First-principles data

| formula | symmetry | system | functional | remark | theoretical widest gap near the Fermi level [eV] | theoretical gap between filled and empty levels [eV] |
|---|---|---|---|---|---|---|
| InZn3CuS5 | P1, triclinic | Si substituting for In (Si_In) (site 1 of 2), 1 in 4 | BLYP | doubtful: the moment doesn't fit the electron count, so bands are partly filled on this k-mesh | 0.881 | 0.000 |
| SnLiBr3 | R3c, rhombohedral | - | HSE06+SOC | - | 3.807 | 3.807 |